Calculated properties

[r2SCAN+SOC] hexagonal ZrAuGa (P63mc) (remark: doubtful: it includes the strain energy of another functional's geometry): formation energy = -0.7 eV atom⁻¹
[SCAN+rVV10] orthorhombic Pb8Mg2TeS5Se4 (Amm2) (remark: doubtful: it includes the strain energy of another functional's geometry): formation energy = -0.7 eV atom⁻¹
[HISS] orthorhombic LaGe5 (Immm), neutral Ge vacancy (10-fold site), 24-site supercell: DOS near EF (about ±0.4 eV) = 0.291 states/eV per atom
[LDA] monoclinic Ba3SSe2 (C2/c), As-on-S substitution, sublattice concentration 1/6: theoretical largest energy gap near the Fermi level = 1.558 eV, theoretical occupied-unoccupied gap = 0.000 eV